Simulation summary

According to GGA-PBEsol, B4AsP3 (P-43m) has a volume of 12.0 Å³/atom. At the PET-OMat-S (machine-learned potential) level, monoclinic Cd3Se2Te (Cc, no. 9) shows a volume of 31.9 Å³/atom. At the HSE level, orthorhombic Fe4Ti3ZrH4 (Fmm2, no. 42) (remark: doubtful: the cells may be in different spin or electronic states, so their differences needn't come from the stated change) shows a volume of 9.7 Å³/atom. According to r²SCAN, trigonal LuLi2KSb2 (P-3m1, no. 164) has a volume of 26.7 Å³/atom. According to GGA-PBEsol, rhombohedral W3Nb4 (R-3m, no. 166) has a volume of 16.5 Å³/atom. At the GGA-PBEsol level, V3CoNi2Si3 (P3m1) shows a volume of 13.3 Å³/atom. According to GGA-PBEsol, triclinic Hg2MgSSe2 (P1, no. 1) has a volume of 26.7 Å³/atom. According to r²SCAN, rhombohedral TaYN2 (R-3m, no. 166) has a volume of 12.2 Å³/atom. According to HSE, orthorhombic Hg2MgTe3 (Imm2, no. 44) has a volume of 34.8 Å³/atom. At the GGA-PBEsol level, Co5GaB2 (Immm) shows a volume of 9.5 Å³/atom. According to MACE-MPA-0 (machine-learned potential), orthorhombic Al3Ti2ZrHf (Amm2, no. 38) has a volume of 18.0 Å³/atom. At the PET-OMAD-S (machine-learned potential) level, orthorhombic Cu2Rh5 (Immm, no. 71) shows a volume of 13.0 Å³/atom. At the MACE-MPA-0 (machine-learned potential) level, monoclinic Ag2SiTe3 (Cc, no. 9) shows a volume of 31.4 Å³/atom. At the rev-vdW-DF2 level, monoclinic MoTaS3Se (Cm, no. 8) shows a volume of 19.0 Å³/atom. According to r²SCAN, MgNbRuAl (F-43m) has a volume of 15.5 Å³/atom. At the r²SCAN level, monoclinic Zn5MnZr2Hf4 (Cm, no. 8) shows a volume of 17.5 Å³/atom. According to r²SCAN, rhombohedral PbLi2GeCl6 (R3, no. 146) has a volume of 24.6 Å³/atom. According to GGA-PBEsol, tetragonal Co5Fe (P4/mmm, no. 123) has a volume of 10.6 Å³/atom. At the WC level, rhombohedral GaZr2N (R-3m, no. 166) shows a volume of 15.9 Å³/atom. According to r²SCAN, tetragonal NiCo5Ir (I4mm, no. 107) (remark: doubtful) has a volume of 11.4 Å³/atom. At the HSE level, orthorhombic TaTiZrGe2 (Cmmm, no. 65) shows a volume of 17.1 Å³/atom. At the HISS level, monoclinic Pt3PdSi4 (Pm, no. 6) shows a volume of 14.7 Å³/atom. At the r2SCAN+D3(BJ) level, Sc2Sb2Se3S3 (Pm) shows a volume of 24.7 Å³/atom. According to GGA-PBEsol, orthorhombic Cd9YCe2 (Immm, no. 71) has a volume of 22.5 Å³/atom.